Computed values

Within r2SCAN meta-GGA, gallium substituting for germanium (Ga_{Ge}) (site 1 of 2) in tetragonal La8Ge5Bi (I-4) (1 in 10) is found to have a substitution energy of 0.97 eV.
Ir substituting for Pt (6-fold site) in Y6Pt13Ga4 (Im-3m) (1 in 26) was studied in DFT (PBEsol), where its substitution energy equals 0.69 eV.
Palladium substituting for nickel (Pd_{Ni}) in monoclinic intermetallic YNi4Zn8 (C2/m) (1 in 8) was studied in DFT (PBEsol), where its substitution energy equals -0.39 eV.
Silicon substituting for gallium (Si_{Ga}) in hexagonal Mo2Ga2C (molybdenum gallium carbide) (P63/mmc) (1 in 16) was studied in DFT (PBEsol) (remark: doubtful), where its substitution energy equals -0.08 eV.
Within DFT (PBEsol), Hg substituting for Ag in CaAg2S2 (P-3m1) (1 in 18) is found to have a substitution energy of 1.01 eV.
Nickel substituting for cobalt (Ni_{Co}) in rhombohedral intermetallic MoRuCoAl9 (R3) (1 in 4) was studied in r2SCAN meta-GGA (remark: doubtful: the cells may differ in a second way, such as a distortion that only some of them made, so their differences needn't come from the stated change), where its substitution energy equals -0.63 eV.
Zinc substituting for aluminum (Zn_{Al}) (site 1 of 4) in orthorhombic Al6As5Sb (Pmm2) (1 in 12) was studied in PET-OMat-S (machine-learned potential), where its substitution energy equals 0.79 eV.
Within SOGGA, zinc substituting for silicon (Zn_{Si}) in monoclinic Hf2IrSi2 (hafnium iridium silicide) (C2/m) (1 in 12) (remark: doubtful: it includes the strain energy of another functional's geometry) is found to have a substitution energy of 1.35 eV.
Within r2SCAN meta-GGA, phosphorus substituting for antimony (P_{Sb}) (site 4 of 4) in rhombohedral In3AlSb4 (indium aluminum antimonide) (R3m) (1 in 16) is found to have a substitution energy of -0.05 eV.
Al substituting for Ni (11-fold site) in Ni2Sn (P63/mmc) (1 in 24) was studied in r2SCAN meta-GGA, where its substitution energy equals 0.89 eV.
Within HSE06 hybrid DFT, bromine substituting for oxygen (Br_{O}) (next to 1 Mg and 3 Nb) in trigonal Mg3Nb6O11 (magnesium niobium oxide) (P-3m1) (1 in 22) (remark: doubtful: it includes the strain energy of another functional's geometry) is found to have a substitution energy of 4.52 eV.
Within DFT (PBEsol), tellurium substituting for phosphorus (Te_{P}) (site 2 of 3) in orthorhombic In7P3As3Sb (Imm2) (1 in 6) is found to have a substitution energy of 0.50 eV.
Germanium substituting for silicon (Ge_{Si}) (site 3 of 3) in orthorhombic La2MnIr3Si4 (lanthanum manganese iridium silicide) (C222) (1 in 12) was studied in HSE06 hybrid DFT (remark: doubtful), where its substitution energy equals 0.21 eV.
Iron substituting for cobalt (Fe_{Co}) (8-fold site) in hexagonal Co5Si3 (cobalt silicide) (P63/mcm) (1 in 20) was studied in HSE06 hybrid DFT (remark: doubtful: the cells may be in different spin or electronic states, so their differences needn't come from the stated change), where its substitution energy equals 0.55 eV.
Within AM05, indium substituting for zirconium (In_{Zr}) in monoclinic Rb2ZrCl4Br2 (C2/m) (1 in 4) (remark: doubtful: it includes the strain energy of another functional's geometry) is found to have a substitution energy of 5.48 eV.
Ti substituting for Sc in ScCu2Al (Fm-3m) (1 in 8) was studied in DFT (PBEsol), where its substitution energy equals 0.35 eV.